Computed values

Compound, Case, Theory, Remark, Result
α-cristobalite SiO2(101) with 4.9 single silanols per nm², "etch step (*O)3SnF + HF(g) → (*O)2SnF2···*OH (HF adding across the Sn-O back bond; Sn in place of the reacting Si atom), 1.63 nm² cell", HSE06-D3(BJ)//r²SCAN+rVV10, r2SCAN+rVV10 missed its lab check on barriers, transition-state energy (relative to the separated reactants) -0.21 eV; reverse barrier 0.51 eV
amorphous Si₃N₄ surface with 4.3 NH₂ nm⁻² and 4.3 NH nm⁻², "reaction [C6H5S]* + HfCl4 → Cl* + [C6H5S]HfCl3 at a full inhibitor layer of benzenethiol (bound by PhSH + NH2* → C6H5S* + NH3; 3.4 per nm²), in-plane cell area 1.16 nm²", rev-vdW-DF2//r²SCAN+rVV10, not checked against measurements; its edge-sharing tetrahedra may be unusually reactive; one patch of a glass that a learned potential made; the slab has a lower form, transition-state energy (relative to the separated reactants) 1.67 eV; activation barrier (from the adsorbed state) 2.07 eV; reaction energy (from the separated reactants to the adsorbed products) 0.28 eV; reaction energy (from the separated reactants to the separated products) 0.57 eV
amorphous SiBCN with 8% H (modelled as Si28B24N54C8H10), "reaction Si-N + HF → Si-F + H-N of one molecule with one Si-N bond, at one 1.83 Å bond picked for a low product, with the attacked Si bonded to 3 N and 1 C, and the leaving N to 1 B and 2 Si at angles of 97° and 127° to the bond", r²SCAN on r²SCAN+rVV10 geometries, "barely checked against measurements; the glass is a bond-switching model; this glass's gap and easiest reactions may be those of defects; probably about 0.2 eV too low, to judge by coupled cluster on molecules", transition-state energy (relative to the free gas and the empty glass) 0.24 eV; activation barrier (from the molecule's lowest state beside the bond) 0.45 eV
OH-terminated amorphous TiO₂ (4.1 OH nm⁻²), "reaction [C6H6N]* + Ru(tmm)(CO)3 → [C6H6N]Ru(tmm)(CO)2* + CO (Ru(tmm)(CO)3 = tricarbonyl(trimethylenemethane)ruthenium) at a full inhibitor layer of aniline (bound by aniline + OH* → C6H6N* + H2O; 2.7 per nm²), less one molecule per cell,, in-plane cell area 1.46 nm²", optB88-vdW//r²SCAN+rVV10, "not checked against measurements; from a constrained structure, not a true saddle; one patch of a glass that a learned potential made", transition-state energy (relative to the separated reactants) 0.97 eV; activation barrier (from the adsorbed state) 1.88 eV
clean Cu(111), "reaction [C4H9S]* + Ta(NMe2)5 → NMe2* + [C4H9S]Ta(NMe2)4 (Ta(NMe2)5 = pentakis(dimethylamido)tantalum) at a full inhibitor layer of butanethiol (bound by BuSH → C4H9S* + ½ H2; 6.1 per nm²), less one molecule per cell,, in-plane cell area 1.48 nm²", optB88-vdW//r²SCAN+rVV10, "not checked against measurements; a surface atom is drawn up, over an unknown barrier; an inhibitor lifts off the surface, over an unknown barrier; includes a rearrangement of the surface; the top may be a constrained point on the way into the layer", transition-state energy (relative to the separated reactants) 1.56 eV
bare Ru(0001), "reaction Ru(dmpd)2 → C14H21Ru* + H* (by C-H scission; Ru(dmpd)2 = bis(2,4-dimethylpentadienyl)ruthenium) at a full inhibitor layer of bis(dimethylamino)dimethylsilane (bound by SiMe2(NMe2)2 → SiC6H17N2* + ½ H2; 1.9 per nm²), 1.57 nm² cell", r²SCAN+rVV10, "not checked against measurements; the inhibitors move aside, over an unknown barrier", "transition-state energy (relative to the separated reactants) 1.47 eV; activation barrier (from the adsorbed state) 2.27 eV; shift of the transition-state energy by the inhibitor (inhibited less uninhibited surface, each at its best site) 5.13 eV"
clean Mo(110), "reaction HfCl4 → HfCl3* + Cl* at a full inhibitor layer of acetic acid (bound by AcOH → C2H3O* + O* + ½ H2; 3.9 per nm²), less one molecule per cell,, in-plane cell area 1.54 nm²", r²SCAN+rVV10, "not checked against measurements; from a constrained structure, not a true saddle", "transition-state energy (relative to the separated reactants) -2.74 eV; shift of the transition-state energy by the inhibitor (inhibited less uninhibited surface, each at its best site) 0.44 eV"
clean W(110), "reaction Mo(CO)6 → Mo(CO)5* + CO* at a full inhibitor layer of iodoethane (bound by EtI → C2H4* + I* + ½ H2; 2.7 per nm²), in-plane cell area 1.48 nm²", r²SCAN+rVV10, "not checked against measurements; from a constrained structure, not a true saddle; the inhibitors move aside, over an unknown barrier; the top may be a constrained point on the way into the layer", "transition-state energy (relative to the separated reactants) 0.04 eV; shift of the transition-state energy by the inhibitor (inhibited less uninhibited surface, each at its best site) 5.64 eV"
amorphous Al2O3 with 7.2 OH per nm², "reaction Mo(NMe2)4 → Mo(NMe2)3* + NMe2* (with one of the surface's OH pulled off it and onto the Mo in the product's settled form, so that the unit has no bond to the surface; Mo(NMe2)4 = tetrakis(dimethylamido)molybdenum), 1.11 nm² cell", r²SCAN+rVV10, this method missed its lab check on barriers; a higher saddle may lie on the way; a structure isn't fully relaxed; crowded by its periodic images; one patch of a glass that a learned potential made; other bonds change too; the slab has a lower form, transition-state energy (relative to the separated reactants) -0.01 eV
OH-terminated amorphous HfO₂ (6.7 OH nm⁻²), "reaction O-H* + Hf(NMe2)4 → O-Hf(NMe2)3* + HNMe2 (Hf(NMe2)4 = tetrakis(dimethylamido)hafnium) at a full inhibitor layer of aniline (bound by aniline + OH* → C6H6N* + H2O; 4.2 per nm²), less one molecule per cell,, in-plane cell area 1.19 nm²", rev-vdW-DF2//r²SCAN+rVV10, "not checked against measurements; a surface atom is drawn up, over an unknown barrier; an unconfirmed saddle; one patch of a glass that a learned potential made", "transition-state energy (relative to the separated reactants) 0.43 eV; activation barrier (from the adsorbed state) 1.17 eV; shift of the transition-state energy by the inhibitor (inhibited less uninhibited surface, each at its best site) 2.10 eV"
TiN(100) (clean surface), "reaction Mo(PhEt)2 → C16H19Mo* + H* (by C-H scission, on the surface's metal atoms; Mo(PhEt)2 = bis(ethylbenzene)molybdenum) at a full inhibitor layer of bis(dimethylamino)dimethylsilane (bound by SiMe2(NMe2)2 → SiC4H12N* + C2H6N*; 1.1 per nm²), in-plane cell area 1.78 nm²", rev-vdW-DF2//r²SCAN+rVV10, not checked against measurements; a structure isn't fully relaxed, "transition-state energy (relative to the separated reactants) 1.30 eV; shift of the transition-state energy by the inhibitor (inhibited less uninhibited surface, each at its best site) 1.11 eV; reaction energy (from the separated reactants to the adsorbed products) 1.21 eV"
"OH-covered Cu₂O(100) (5.6 bridging OH per nm²), a model for native Cu oxide", "reaction Ru(tmm)(CO)3 → Ru(tmm)(CO)2* + CO (Ru(tmm)(CO)3 = tricarbonyl(trimethylenemethane)ruthenium) at a full inhibitor layer of bis(dimethylamino)dimethylsilane (bound by SiMe2(NMe2)2 + H* → SiC4H12N* + C2H7N; 1.4 per nm²), in-plane cell area 1.43 nm²", optB88-vdW//r²SCAN+rVV10, not checked against measurements, "transition-state energy (relative to the separated reactants) 1.05 eV; activation barrier (from the adsorbed state) 1.81 eV; shift of the transition-state energy by the inhibitor (inhibited less uninhibited surface, each at its best site) 0.38 eV; reaction energy (from the separated reactants to the adsorbed products) 0.90 eV; reaction energy (from the separated reactants to the separated products) 1.14 eV"